When a neutral vacant Ti site (Va_Ti) (13-fold site) in Ti5Mo (space group P-1, no. 2) (36 atoms per supercell) is calculated with GGA-PBEsol, the average DOS within approximately ±0.4 eV of the Fermi level is 1.325 states/eV per atom.
We ran r2SCAN+D3(BJ) on NbRu3Al2 (space group P4/mmm, no. 123) and found that its average DOS within approximately ±0.4 eV of the Fermi level is 0.412 states/eV per atom.
We ran HSE on a neutral Ti-on-Mo antisite in TiMoCN (space group P-3m1) (32-atom cell) and found that its average DOS within approximately ±0.4 eV of the Fermi level is 0.358 states/eV per atom.
We ran vdW-DF3-opt1 on Cd substituting for Pd in L12 TiPd3 (space group Pm-3m) (1 in 24) and found that its average DOS within approximately ±0.4 eV of the Fermi level is 1.168 states/eV per atom.
We ran GGA-PBEsol on Mg9LaY2 (space group R-3m, no. 166) and found that its average DOS within approximately ±0.4 eV of the Fermi level is 0.902 states/eV per atom.
When Pd at the Ni position (Pd_Ni) (next to 12 Ni) in CrNi7 (space group Fm-3m, no. 225) (1/28 substitution) is calculated with r²SCAN, the average DOS within approximately ±0.4 eV of the Fermi level is 1.204 states/eV per atom, the spin polarization ratio near the Fermi energy is -25.01 %, the total magnetic moment per cell is 28.1 Bohr magnetons and the largest single-site spin moment (m_max) is 2.779 Bohr magnetons.
When ScRu3Sn2 (space group P-3m1) is calculated with r2SCAN-L (remark: doubtful), the average DOS within approximately ±0.4 eV of the Fermi level is 0.510 states/eV per atom.
We ran HSE on N at the O position (N_O) in Ba2HfFeO6 (space group Fm-3m, no. 225) (1/18 substitution) and found that its average DOS within approximately ±0.4 eV of the Fermi level is 0.000 states/eV per atom, its total magnetic moment per cell is 7 Bohr magnetons and its largest single-site spin moment (m_max) is 2.027 Bohr magnetons.
When In at the Si position (In_Si) in Rh3Si (space group I4/mcm, no. 140) (1/8 substitution) is calculated with MS-B86bl, the average DOS within approximately ±0.4 eV of the Fermi level is 0.810 states/eV per atom.
When TiW2NbO8 (space group Cmmm, no. 65) is calculated with MS1, the average DOS within approximately ±0.4 eV of the Fermi level is 0.388 states/eV per atom.
We ran r²SCAN on As at the Al position (As_Al) (6-fold site) in Cu2Al3 (space group P-3m1, no. 164) (1/18 substitution) and found that its average DOS within approximately ±0.4 eV of the Fermi level is 0.227 states/eV per atom.
When Ga at the Zn position (Ga_Zn) (next to 4 Ir and 6 Zn) in SrIr5Zn7 (space group C2, no. 5) (1/14 substitution) is calculated with HSE, the average DOS within approximately ±0.4 eV of the Fermi level is 0.379 states/eV per atom.
When Ni at the vanadium position (Ni_V) in AlB2-type vanadium diboride (1/8 substitution) is calculated with LDA, the average DOS within approximately ±0.4 eV of the Fermi level is 0.404 states/eV per atom.
We ran HSE12s on a neutral In vacancy (3-fold site) in In2S (space group R-3m) (24-atom cell) and found that its average DOS within approximately ±0.4 eV of the Fermi level is 0.284 states/eV per atom.
When BaPdIn (space group P213, no. 198) is calculated with r²SCAN, the average DOS within approximately ±0.4 eV of the Fermi level is 0.619 states/eV per atom.
When TiNbSe (space group P4/nmm, no. 129) is calculated with rev-vdW-DF2, the average DOS within approximately ±0.4 eV of the Fermi level is 0.646 states/eV per atom.
We ran GGA-PBEsol on Sr5CaZn6 (space group Cmmm, no. 65) and found that its average DOS within approximately ±0.4 eV of the Fermi level is 0.692 states/eV per atom, its G_VRH is 20.35 GPa, its Young's modulus E in the Hill approximation is 49.80 GPa, its ν_H is 0.224, its polycrystalline P-wave velocity is 3.596 km s⁻¹ and its v_t (polycrystal) is 2.145 km s⁻¹.
When a neutral Sb self-interstitial (Sb_i) in Hf2Zr3Sb3 (space group P63/mcm, no. 193) (32 atoms per supercell) is calculated with r2SCAN+D3(BJ)-ATM, the average DOS within approximately ±0.4 eV of the Fermi level is 0.639 states/eV per atom.
When TiNbWAl9 (space group Cm, no. 8) is calculated with OFR2, the average DOS within approximately ±0.4 eV of the Fermi level is 0.251 states/eV per atom.
We ran BEEF-vdW on Sn substituting for Al (8-fold site) in ScCu4ZnAl2 (space group P4/mmm) (1 in 8) and found that its average DOS within approximately ±0.4 eV of the Fermi level is 0.389 states/eV per atom.
We ran r²SCAN on a neutral Pd-on-Al antisite (Pd_Al) in BaPdZnAl (space group R3m, no. 160) (32 atoms per supercell) and found that its average DOS within approximately ±0.4 eV of the Fermi level is 0.624 states/eV per atom.
When MgCdCu3Ga (space group P63mc, no. 186) is calculated with mBEEF, the average DOS within approximately ±0.4 eV of the Fermi level is 0.189 states/eV per atom.
When Fe at the Ni position (Fe_Ni) in Sc4IrNi2Cu (space group R-3m, no. 166) (12.5% Fe doping) is calculated with LDA, the average DOS within approximately ±0.4 eV of the Fermi level is 0.623 states/eV per atom.
When ordered Hf0.5Zr0.5B2 (space group P6/mmm, no. 191) is calculated with r2SCAN+D3(BJ)-ATM, the average DOS within approximately ±0.4 eV of the Fermi level is 0.088 states/eV per atom.
We ran GGA-PBEsol on a neutral Sb interstitial in CaSb3 (space group C2/m) (32-atom cell) and found that its average DOS within approximately ±0.4 eV of the Fermi level is 0.360 states/eV per atom.
When a neutral Ag vacancy (next to 10 Ag and 2 Pd) in PdAg8 (space group I4/mmm) (27-atom cell) is calculated with r2SCAN+rVV10, the average DOS within approximately ±0.4 eV of the Fermi level is 0.242 states/eV per atom.
We ran r²SCAN on a neutral Pt-on-vanadium antisite (Pt_V) in V2FePt6 (space group P-62m, no. 189) (27 atoms per supercell) (remark: not the ground state; doubtful) and found that its average DOS within approximately ±0.4 eV of the Fermi level is 0.744 states/eV per atom, its spin polarization ratio near the Fermi energy is -12.90 %, its total magnetic moment per cell is 9.125 Bohr magnetons and its largest single-site spin moment (m_max) is 3.245 Bohr magnetons.
We ran r2SCAN+rVV10 on Ni substituting for Ta (6-fold site) in Ta3B2 (space group P4/mbm) (1 in 18) and found that its average DOS within approximately ±0.4 eV of the Fermi level is 0.341 states/eV per atom.
When a neutral Pd-on-Ni antisite (Pd_Ni) in PdNiGe (space group P4/nmm, no. 129) (24 atoms per supercell) is calculated with HSE, the average DOS within approximately ±0.4 eV of the Fermi level is 0.139 states/eV per atom.
We ran r²SCAN on P substituting for As in MoAs (space group P3m1) (1 in 18) and found that its average DOS within approximately ±0.4 eV of the Fermi level is 0.449 states/eV per atom.
We ran r²SCAN on Ca6IrAg5 (space group Cmmm, no. 65) and found that its average DOS within approximately ±0.4 eV of the Fermi level is 0.548 states/eV per atom.
When Ta at the Nb position (Ta_Nb) in NbW6Mo (space group P4/mmm, no. 123) (1/4 substitution) is calculated with r²SCAN, the average DOS within approximately ±0.4 eV of the Fermi level is 0.392 states/eV per atom.